{"compound": "A15 V3Ir", "space_group": "Pm-3n, #223", "method": "PBEsol", "density of states within about 0.4 eV of the Fermi level [states/eV per atom]": 0.831}
{"compound": "SnGeSi", "space_group": "P3m1, #156", "system": "B-on-Si substitution (BSi) (next to 1 Ge and 3 Si), 12.5% B substitution", "method": "PBEsol", "density of states within about 0.4 eV of the Fermi level [states/eV per atom]": 0.142}